Calculated properties

## rutile GeO2 (P42/mnm) with Ce on 2.08% of the Ge sites (7.5×10²⁰ cm⁻³), periodic array of neutral dopants, at the undoped r2SCAN lattice, site symmetry mmm, no spin-orbit coupling
LAK on r2SCAN geometries results
remark: not checked against measurements; another form is close in energy, and other methods may prefer it
calculated mean energy of the Ce f level in the gap (above the valence band edge): 2.66 eV
calculated bottom of the Ce f level in the gap (above the valence band edge): 2.66 eV
calculated top of the Ce f level in the gap (above the valence band edge): 2.66 eV
filling of the Ce f level in the gap: 0.0 %
share on Ce of the Ce f level in the gap: 99 %